With a hydrogen-like model (on r²SCAN's band mass), we obtain for Si replacing In (Si_In) in ordered In0.8Al0.2As (space group I-4m2) (remark: a hydrogen-like estimate) a donor CTL below the CB minimum of 0.01 eV and a trap depth of the deepest defect level, relative to the nearest band edge of 0.01 eV. Calculations on Y3CaSb4S12 (space group Pm) with r²SCAN+rVV10 yield a shear modulus of 24 GPa and a Young's modulus of elasticity of 62 GPa. With r2SCAN, we obtain for HfC3 (0001) (space group P-3) a γ_surf of 0.06 J/m^2. Calculations on Mo36N19 (space group C2/m) with r2SCAN yield a formation energy of -0.37 eV/atom. Calculations on Ba6BiScB6O18 (space group R-3) with r²SCAN+rVV10 yield a mean atomic volume of 14.1 A^3/atom. With r2SCAN, we obtain for OsMoB4 (space group Pmmn) a compression modulus of 325 GPa. With r²SCAN+rVV10, we obtain for defect chalcopyrite Al2CdS4 (100) a γ_surf of 0.80 J/m^2. With r2SCAN, we obtain for HfCaO3 (space group R-3) a density of 6.56 g/cm^3, an energy above the convex hull of competing phases of 31 meV atom⁻¹ and a cohesive energy per atom of 7.02 eV/atom. With r²SCAN+U+rVV10, we obtain for Co3Li2O6 (space group P-3m1) a magnetic moment of 0.00 μB per atom. Calculations on Pt2Fe4Y (space group P42/mnm) with r2SCAN yield a compression modulus of 147 GPa. Calculations on TcZr3Y11NaO24 (space group P1) with r2SCAN yield a shear modulus of 59 GPa and a Young's modulus of elasticity of 155 GPa. With r2SCAN, we obtain for HfMg2Li2O5 (space group C2/m) a magnetic moment of 0.00 μB per atom. Calculations on Ta2Ni4O9 (space group P-3c1) with HSE06 yield a mean atomic volume of 10.6 A^3/atom. With r²SCAN+rVV10, we obtain for InGaSe3 (space group P31c) a density of 5.33 g/cm^3, an energy above the convex hull of competing phases of 32 meV atom⁻¹ and a cohesive energy per atom of 3.42 eV/atom. Calculations on Li3Pr2(BO3)3 (space group P21/c) with r2SCAN yield a formation energy of -2.92 eV/atom. Calculations on a neutral Ni vacancy in Li3Hf9Ni3Pd5PtAl3Sn6 (space group Cm) with r2SCAN yield a M_tot(with vacancy) − M_tot(pristine) of 0.00 μ_B. With r2SCAN, we obtain for AlPt2Sr2 (space group P21/c) an elongation of the Wulff polyhedron of 1.17, an equilibrium morphology flatness of 1.03, a Wulff area fraction of the main facet family of 20 %, a weighted surface energy of the Wulff shape of 0.86 J/m^2, a formation energy of a 5 nm nanoparticle of -0.801 eV/atom and an ECS sphericity of 0.95. Calculations on ZnSr2Ge (space group P21/m) with r2SCAN yield a density of 4.37 g/cm^3, an energy above the convex hull of competing phases of 38 meV atom⁻¹ and a cohesive energy per atom of 2.74 eV/atom. Calculations on AgHF2 (space group P-6m2) with r2SCAN yield a magnetic moment of 0.00 μB per atom. With r2SCAN, we obtain for Ni2Ge (space group P4/nmm) a compression modulus of 180 GPa. With r2SCAN, we obtain for Pd3Ni2Fe (space group Cmmm) a density of 10.37 g/cm^3, an energy above the convex hull of competing phases of 57 meV atom⁻¹, a cohesive energy per atom of 4.45 eV/atom and a N(EF) of 0.72 per eV per atom. Calculations on the (011) surface of Ag9Cu3V4O16 (space group P1) with r2SCAN (remark: may be polar) yield a γ_surf of 0.52 J/m^2. Calculations on the (0001) surface of Al2WO6 (space group P-31m) with r2SCAN (remark: may be polar) yield a γ_surf of 5.79 J/m^2. With r²SCAN+rVV10, we obtain for DyRbS2 (space group R-3m) (remark: 4f moments left out) a magnetic moment of 0.00 μB per atom.